{"formula": "amorphous In-Ga oxide (In:Ga = 2:1)", "case": "O atom (bonded to 3 Ga; 3.92 Å from the defect) at interstitial H (charge -1; as H on metal; nearest metals In at 1.7 Å, In at 2.7 Å, In at 2.9 Å, In at 3.3 Å and In at 3.4 Å)", "xc": "LAK on r2SCAN geometries", "remark": "such values missed their lab check; a learned potential made the glass; usually not the lowest form at this charge; includes a lasting rearrangement of the glass", "quadrupole coupling C_Q of ¹⁷O [MHz]": 5.22}
{"formula": "wurtzite zinc monoxide", "case": "sulfur–copper defect pair (S_O–Cu_Zn), charge +1, spin 1, about Cs symmetry, nucleus: O with 4 Zn at 1.95 to 1.98 Å, 5.39 Å from the atom with the most spin", "xc": "r2SCAN on HSE06 geometries", "remark": "another electronic state than HSE06's; in a test radical the isotropic part was over 25% off the all-electron value", "isotropic ¹⁷O hyperfine coupling a [MHz]": -2.95, "axial ¹⁷O hyperfine coupling b (A∥ = a + 2b) [MHz]": -1.76}
{"formula": "the gas-phase protolysis GeH2F2 + HF → GeHF3 + H2", "xc": "ωB97X-D3(BJ)", "reaction entropy at 298 K and 1 bar [J/(mol K)]": -25.7, "zero-point contribution to the reaction enthalpy [kJ/mol]": -12.2}
{"formula": "single Mo adatom on Ta(110) with 0.25 ML Co substituted into the top layer", "xc": "r2SCAN+rVV10", "remark": "not checked against measurements; the adatom is metastable, as it's lower once it enters or rearranges the surface; the slab's magnetism may be an artefact; the added element's arrangement is assumed", "barrier for exchange with a surface atom [eV]": 0.376}
{"formula": "metathesis reaction ReCl5 + SiH2Cl2 → ReHCl4 + SiHCl3 in the gas phase", "xc": "CCSD(T)//ωB97X-D3(BJ)", "remark": "not checked against measurements; strong spin-orbit coupling is left out", "reaction enthalpy at 298 K [kJ/mol]": -32.1}
{"formula": "4H-SiC(000-1), with one H on each top C atom, after adsorbing 1.0 HCl per nm²", "case": "0.98 nm² cell", "xc": "rev-vdW-DF2//r2SCAN+rVV10", "remark": "a rebuilt layer, which a real surface needn't reach; on the hexagonally stacked one of this polytype's two terraces; r2SCAN+rVV10 missed its lab check on level shifts", "shift of the vacuum level from the unmodified surface (against the potential deep in the slab) [eV]": 0.71}
{"formula": "Mg at the (310)[001] Σ5 STGB of bcc W", "case": "W-site substitution, solute areal density 3.15 nm⁻²", "xc": "LAK + Landauer transport", "remark": "the same calculation in r2SCAN missed its lab check on pure metals' clean boundaries; may not be converged", "specific resistance added to the clean boundary's [fΩ m²]": 0.78, "specific resistance [fΩ m²]": 2.07, "mean electron reflection probability [%]": 61.3, "Landauer conductance per area [×10¹⁵ S/m²]": 0.2967}
{"formula": "the Mo vacancy on Mo/Si-terminated C11b MoSi2(110)", "case": "ideal cut", "xc": "PBEsol + transition-state theory with r2SCAN vibrations", "remark": "the same calculation in r2SCAN missed its lab check on pure metals' adatoms; a lower path may exist; this ideal face wouldn't be stable in equilibrium", "log10 of the defect's own diffusion coefficient in cm²/s at 300 °C (across [-110])": -23.2}
{"formula": "ZrO2 on SiO2 (both amorphous)", "case": "O atom (bonded to 1 Si at 1.63 Å and 2 Zr at 2.17 to 2.33 Å; 4.8 Å from the defect's centre; 0.1 Å into the amorphous ZrO2 from the interface) at an O vacancy (charge +2; 2.8 Å into the amorphous ZrO2 from the interface) in a stack", "xc": "PBEsol ΔSCF on HSE06 geometries", "remark": "atoms' shifts narrowly missed their lab check; one small model of the interface; includes a wider rearrangement of the stack; atoms move off their sites", "core-level O 1s binding-energy shift (relative to the mean line inside the amorphous ZrO2 without the defect) [eV]": 1.11, "initial-state part of the O 1s shift (relative to the mean line inside the amorphous ZrO2 without the defect) [eV]": 0.45, "final-state (screening) part of the O 1s shift (relative to the mean line inside the amorphous ZrO2 without the defect) [eV]": 0.66}
{"formula": "Si(100)-(2×1) with two Cl atoms per dimer, one at each end", "case": "surface Si atom (bonded to 3 Si, and to O of the adsorbate; 1.8 Å below the adsorbate-free surface's top heavy atom) beside reacted Ti(OMe)4 (turned into C4H12ClO4Ti (with Cl from the slab, on Si)), coverage = 0.85/nm2", "xc": "r2SCAN on r2SCAN+rVV10 geometries", "remark": "other products may be lower", "Bader charge of Si (ground state) [e]": 0.91, "Bader charge of Si (with the core hole, counting its charge) [e]": -0.23}
{"formula": "amorphous indium gallium oxide with an atomic In:Ga ratio of 3:1", "case": "O atom (bonded to 3 In and 1 Ga; 3.14 Å from the defect) at interstitial H (charge -1; as a hydroxyl; nearest metals In at 2.3 Å, In at 2.4 Å, In at 2.7 Å, In at 2.9 Å and In at 2.9 Å)", "xc": "LAK on r2SCAN geometries", "remark": "such values missed their lab check; a learned potential made the glass; metals trap two of the electrons, and in HSE06 such forms are almost never as stable as charge +1", "quadrupole coupling C_Q of ¹⁷O [MHz]": 2.66}
{"formula": "monoclinic HfO2", "sg": "P21/c", "case": "Si on Hf's site next to Ta on Hf's site, charge 0, spin 1/2, about C1 symmetry, nucleus: O with 3 Hf at 2.06 to 2.14 Å, 2.72 Å from the atom with the most spin", "xc": "HSE06", "principal ¹⁷O hyperfine value (smallest in size) [MHz]": -29.6, "principal ¹⁷O hyperfine value (middle in size) [MHz]": -29.8, "principal ¹⁷O hyperfine value (largest in size) [MHz]": -39.6, "core-polarization part of the isotropic ¹⁷O hyperfine coupling [MHz]": 1.92}